Simulation summary

With ωB97M-V/SMD//B3LYP-D4, we obtain for the aqueous-phase F⁻ attack that cleaves the Si–N bond of the SiN_x model cluster Si(NHSiH$_3$)$_2$(NH$_2$)-NH$_2$ (3 additional explicit water molecules, 1 M etchant, associative mechanism) (remark: this method missed its lab check) a Gibbs free energy of association of the separated reactants into the reactant complex at 25 °C of 26.3 kJ/mol, a Gibbs free energy of the first transition state (Si-F bond formation) relative to the separated reactants at 25 °C of 53.8 kJ/mol, a relative free energy ΔG of the adduct IM1 at 25 °C (separated reactants taken as zero) of 43.6 kJ/mol, a relative Gibbs energy of the adduct INT2 (25 °C, separated reactants as zero) of 33.2 kJ/mol, a Gibbs energy ΔG of the Si–N bond-breaking transition state TS3 at 25 °C referenced to infinitely separated reactants of 58.9 kJ/mol and a free energy of the product complex with respect to the isolated reactants at 25 °C of -3.4 kJ/mol.

With ωB97M-V/SMD//B3LYP-D4, we obtain for HBr-induced splitting of Ga(OH)$_2$(H$_2$O)-PH$_2$ (GaP model cluster) at its Ga–P bond under aqueous conditions (1 M pre-complexed etchant, +3 explicit H2O, new metal-ligand bond forms first) (remark: this method missed its lab check; includes the metal's uptake of water; the metal may hold too few waters) a Gibbs free energy of association of the separated reactants into the reactant complex at 25 °C of -29.1 kJ/mol, a Gibbs free energy of the first transition state (Ga-Br bond formation) relative to the separated reactants at 25 °C of -13.1 kJ/mol, a free energy of intermediate 1 (bond not yet cleaved, new ligand other than water bound to the metal) at 25 °C with respect to the separated reactants of -47.5 kJ/mol, a G$_{rel}$ of the 2nd TS (3 H transfers, T = 25 °C, zero at isolated reactants) of 25.9 kJ/mol, a relative Gibbs energy ΔG of INT2 (bond uncleaved, incoming non-water group bound to the metal, 25 °C, separated reactants as zero) of -26.0 kJ/mol and a free energy of the product complex with respect to the isolated reactants at 25 °C of -43.4 kJ/mol.